DFT results

With DFT (PBEsol), we obtain for Hf1 O6 Pb2 Ti1 in #123 a density of 9.448 g/cm³, a mean distance to the nearest neighbour of 2.145 Å, a lattice constant a of 5.662 Å, a lattice constant c of 4.039 Å and a mean distance from Pb to its 12 nearest neighbours of 2.840 Å.
Calculations on LuScOs4 in P63mc with DFT (r2SCAN) yield a density of 16.03 g/cm³, a mean distance to the nearest neighbour of 2.714 Å, a lattice constant a of 5.198 Å, a lattice constant c of 8.686 Å, a mean distance from Lu to its 16 nearest neighbours of 3.101 Å and a mean distance from Sc to its 16 nearest neighbours of 3.101 Å.
With DFT (PBEsol), we obtain for Ga1 In3 O6 in #146 a density of 7.101 g/cm³, a mean distance to the nearest neighbour of 2.048 Å, a lattice constant a of 5.391 Å, a lattice constant c of 14.22 Å, a mean distance from In to its 6 nearest neighbours of 2.192 Å and a mean distance from Ga to its 6 nearest neighbours of 2.025 Å.
Calculations on Cs2PbGeBr6 in I4/m with DFT (PBE) yield a density of 4.389 g/cm³, a mean distance to the nearest neighbour of 3.033 Å, a lattice constant a of 8.149 Å, a lattice constant c of 11.68 Å, a mean distance from Pb to its 6 nearest neighbours of 3.019 Å and a mean distance from Ge to its 6 nearest neighbours of 2.812 Å.
With DFT (PBEsol), we obtain for Bi1 P12 Pb1 in #2 a density of 5.056 g/cm³, a mean distance to the nearest neighbour of 2.345 Å, a lattice constant a of 5.682 Å, a lattice constant b of 7.006 Å, a mean distance from Bi to its 6 nearest neighbours of 2.881 Å and a mean distance from Pb to its 6 nearest neighbours of 2.888 Å.
With DFT (PBEsol), we obtain for hexagonal Pd2Si a density of 9.573 g/cm³, a mean distance to the nearest neighbour of 2.463 Å, a lattice constant a of 6.491 Å, a lattice constant c of 3.436 Å and a mean distance from Si to its 9 nearest neighbours of 2.532 Å. In the lab, it shows a density of 9.59 g/cm³ and a = 6.49, c = 3.43 Å (C22).
With DFT (PBEsol), we obtain for Al1 Ga3 In2 N10 Sc4 in #8 a density of 6.129 g/cm³, a mean distance to the nearest neighbour of 2.169 Å, a lattice constant a of 25.35 Å, a lattice constant b of 3.119 Å, a lattice constant c of 5.399 Å and a β of the conventional cell of 94.09 °.
With DFT (PBEsol), we obtain for Cd1 Mg2 O6 Zn3 in #146 a density of 5.034 g/cm³, a mean distance to the nearest neighbour of 1.984 Å, a lattice constant a of 5.739 Å, a lattice constant c of 15.72 Å, a mean distance from Mg to its 4 nearest neighbours of 1.963 Å and a mean distance from Cd to its 4 nearest neighbours of 2.166 Å.
With DFT (r2SCAN), we obtain for Ag1 Cl4 Cs2 F2 In1 in #139 a density of 4.295 g/cm³, a mean distance to the nearest neighbour of 2.610 Å, a lattice constant a of 7.433 Å, a lattice constant c of 9.354 Å, a mean distance from Cl to its 2 nearest neighbours of 2.628 Å and a mean distance from F to its 2 nearest neighbours of 2.338 Å.
Calculations on Hg4 Se3 Te1 in #215 with DFT (PBE) yield a density of 7.531 g/cm³, a mean distance to the nearest neighbour of 2.742 Å, a lattice constant a of 6.360 Å, a mean distance from Te to its 4 nearest neighbours of 2.835 Å and a mean distance from Se to its 4 nearest neighbours of 2.728 Å.
With DFT (PBEsol), we obtain for Al1 B3 N4 in #8 a density of 3.418 g/cm³, a mean distance to the nearest neighbour of 1.597 Å, a lattice constant a of 9.970 Å, a lattice constant b of 2.681 Å, a lattice constant c of 4.713 Å and a β of the conventional cell of 117.1 °.
Calculations on Cs2MnHgF6 in Fm-3m with DFT (PBEsol) yield a density of 5.207 g/cm³, a mean distance to the nearest neighbour of 2.227 Å, a lattice constant a of 9.323 Å and a mean distance from Cs to its 12 nearest neighbours of 3.335 Å.
With DFT (r2SCAN), we obtain for C3 N3 Ta2 W4 in #8 a density of 15.41 g/cm³, a mean distance to the nearest neighbour of 2.191 Å, a lattice constant a of 5.844 Å, a lattice constant b of 5.696 Å, a lattice constant c of 7.751 Å and a β of the conventional cell of 100.9 °.
Calculations on Al1 N4 Sc3 in #221 with DFT (PBE) yield a density of 4.144 g/cm³, a mean distance to the nearest neighbour of 2.218 Å, a lattice constant a of 4.436 Å, a mean distance from Sc to its 6 nearest neighbours of 2.218 Å and a mean distance from Al to its 6 nearest neighbours of 2.218 Å.
With DFT (PBE), we obtain for Ge1 P8 Si5 in #6 a density of 2.645 g/cm³, a mean distance to the nearest neighbour of 2.253 Å, a lattice constant a of 9.603 Å, a lattice constant b of 3.605 Å, a lattice constant c of 9.625 Å and a β of the conventional cell of 119.7 °.
With DFT (PBE), we obtain for Cd1 S4 Se3 Te1 Zn7 in #6 a density of 4.745 g/cm³, a mean distance to the nearest neighbour of 2.424 Å, a lattice constant a of 6.988 Å, a lattice constant b of 4.037 Å, a lattice constant c of 13.39 Å and a β of the conventional cell of 99.94 °.